Calculated properties

compound	space group	case	method	result
C8H9NSe	P-1, #2	at 0.5 GPa	rev-vdW-DF2	calculated bandgap 2.0 eV
MgNiO2	Pmmm, #47	-	PBEsol	mass per unit volume 5.327 g/cm3; nearest-neighbor distance averaged over all atoms 2.074 angstrom; a-axis lattice constant 2.937 angstrom; b 2.942 angstrom; cell length c 4.148 angstrom; average Ni-site bond length (6 nearest neighbors) 2.077 angstrom
YTa7O19	P-6c2, #188	+1.5% biaxial strain in the (0001) plane, other dimensions held	r2SCAN	elastic strain energy 8.540 meV/atom; avg. in-plane stress (+ = tension) 7.091 GPa
BaLa2O2	I4/mmm, #139	-	optPBE-vdW	calculated bandgap 0.0 eV